Within DFT (r2SCAN), an oxygen interstitial defect (Oᵢ) in molybdenum monophosphide (P-6m2, no. 187) (most favorable position, O surrounded by 3 Mo and 6 P atoms) is found to have a shortest O-Mo distance of 2.01 Å, a shortest O-P distance of 2.56 Å and a distance of O from the nearest ideal Mo site of 1.87 Å.